First-principles data

GGA-PBEsol gives MoZrP [P-62m, #189] (+0.8% biaxial strain in the (0001) plane) a DOS at E_F of 0.431 states/eV per atom, a strain-induced change in total energy of 2.400 meV per atom and an average in-plane stress (tensile positive) of 3.227 GPa.